With r²SCAN, we obtain for the strontium ruthenium boride Sr2Ru7B8 (P42/m) a bulk modulus B0 of 205 GPa.
Calculations on wurtsalt ZnZrN2 (P3m1) with r²SCAN yield a bulk modulus B0 of 193 GPa.